Crystal	Case	Theory	Remark	Isotropic ⁷⁵As hyperfine coupling a [MHz]	Axial ⁷⁵As hyperfine coupling b (A∥ = a + 2b) [MHz]
zinc-blende GaAs	complex formed by a H interstitial defect and Se on the As site, charge +1, spin 1/2, about C3v symmetry, nucleus: As with 4 Ga at 2.44 to 2.45 Å, 8.56 Å from the atom with the most spin, mean of 3 alike	DD-PBE0 on HSE06 geometries	this charge is never the stable one; the isotropic part lacks core polarization	20.6	4.30
wurtzite GaN	complex formed by Cd on the Ga site and As on the N site, charge 0, spin 1/2, about Cs symmetry, nucleus: As with 3 Ga at 2.27 to 2.28 Å and 1 Cd at 2.47 Å, part of the defect and with the most spin	HSE	the isotropic part lacks core polarization; in a test radical the isotropic part was over 25% off the all-electron value	36.4	196